Calculated properties

Compound; Case; Theory; Remark; Binding energy of occupied level 1 (counted from the highest, with levels of like energy grouped) [eV]; Binding energy of occupied level 2 (counted from the highest, with levels of like energy grouped) [eV]; Binding energy of occupied level 3 (counted from the highest, with levels of like energy grouped) [eV]; Binding energy of occupied level 4 (counted from the highest, with levels of like energy grouped) [eV]; Binding energy of occupied level 5 (counted from the highest, with levels of like energy grouped) [eV]; Binding energy of occupied level 6 (counted from the highest, with levels of like energy grouped) [eV]
gaseous In(allyl)Me; name: (allyl)(methyl)indium; G0W0@ωB97X-D3(BJ)//ωB97X-D3(BJ); not checked against measurements; 6.9; 8.1; 8.7; 10.2; 10.6; 12.3
gaseous CoO(OH)2; name: dihydroxooxocobalt; G0W0@ωB97X-D3(BJ)//ωB97X-D3(BJ); not checked against measurements; 11.0; 11.4; 11.6; 11.7; 11.9; 12.1